According to GGA-PBEsol, anatase-type SnO2 has an energy relative to the rutile phase of 74.53 meV atom⁻¹.
At the revPBE+D3(BJ) level, α-quartz SiO2 in P3121 shows an energy relative to the rutile phase of -49.78 meV atom⁻¹.